DFT results

Compound  Symmetry  Theory  ΔE_mix vs. Cc YZnSiN3 and Cc InZnSiN3 [meV/atom]
YInZn2Si2N6  P1, triclinic  r2SCAN  3.073